Simulation summary

K$_{2}$MnSe$_{2}$ (Ibam, no. 72)
functional: DFT-LDA
remark: not the ground state
maximum site-projected spin moment: 4.313 Bohr magnetons